DFT results

WPt8 (space group I4/mmm, no. 139) by rSCAN (remark: doubtful: it includes the strain energy of another functional's geometry) => heat of formation -0.20 eV per atom
ordered Si0.5Ge0.5 (space group Pmma, no. 51), (100)-oriented surface, 7.8 Å film, hydrogen-capped by DFT (LDA) => calculated lowest direct band-gap energy E_dir 0.999 eV
Sr2YS3 (space group P-3m1, no. 164), V_Y[0], 24-atom cell by DFT (r2SCAN) => mean density of states in a window of roughly ±0.4 eV centred on EF 0.172 states/eV per atom
Pd3Sn4 (space group P-1, no. 2) by DFT (r2SCAN) => mean density of states in a window of roughly ±0.4 eV centred on EF 0.369 states/eV per atom
Ta2Rh3 (space group Fdd2, no. 43), O_i[0], 30-atom cell by r²SCAN+D3(BJ) => mean density of states in a window of roughly ±0.4 eV centred on EF 0.579 states/eV per atom
Hf2RuRh (space group Fm-3m, no. 225), (110)-oriented surface, 4.6 Å film by DFT-PBEsol (remark: doubtful) => mean density of states in a window of roughly ±0.2 eV centred on EF 0.682 states/eV per atom
Sc4ZrTaCo6 (space group I4/mmm) by optPBE-vdW => mean density of states in a window of roughly ±0.4 eV centred on EF 0.726 states/eV per atom, spin polarization near EF 13.24 %, largest on-site spin moment 0.700 μB, mixing enthalpy with respect to P4/mmm Sc2ZrCo3 and P4/mmm Sc2TaCo3 3.835 meV atom⁻¹
NaGdS2 (space group R-3m, no. 166), V_Na[0], 28-atom cell, from the pure elements by PET-OMat-S (machine-learned potential) => E_f 2.89 eV
TaCu2Al (space group P4mm), (110) surface, 4.0 Å film by r²SCAN+SOC => surface energy σ 1.95 J/m²
MnP-type WP (space group Pnma, no. 62), Pb_W, 1 in 16 by DFT (r2SCAN) => mean density of states in a window of roughly ±0.4 eV centred on EF 0.487 states/eV per atom
Na2Ge2BiSbTe6 (space group Cm) by DFT (r2SCAN) => heat of formation -0.39 eV per atom
Ti3GaC (space group C2/m, no. 12) by DFT (r2SCAN) => smallest interatomic separation 2.099 angstrom